YCo3O6 (C2/m)
functional: DFT-r2SCAN
hull distance: 10 meV/atom

Ba5Sb3 (P63/mcm)
functional: r2SCAN+rVV10
hull distance: 0.0 meV/atom
atomisation energy per atom: 3.70 eV atom⁻¹
SOC-corrected formation energy: -1.266 eV atom⁻¹

C12Fe8La20Te7 (Fm-3m)
functional: DFT-r2SCAN
hull distance: 0.0 meV/atom
atomisation energy per atom: 5.53 eV atom⁻¹
theoretical density: 6.29 g/cm3
SOC-corrected formation energy: -0.777 eV atom⁻¹

K3TlNp2Te6 (C2/m)
functional: r2SCAN+rVV10
hull distance: 36 meV/atom

CdPd2Sm2 (P4/mbm)
functional: DFT-r2SCAN
hull distance: 0.0 meV/atom

Rh2Sm3 (R-3)
functional: DFT-r2SCAN
hull distance: 5 meV/atom

HfMn8Ti3 (P3m1)
functional: DFT-r2SCAN
hull distance: 2 meV/atom

Sm5Rh4 (Pnma)
functional: DFT-r2SCAN
hull distance: 0.0 meV/atom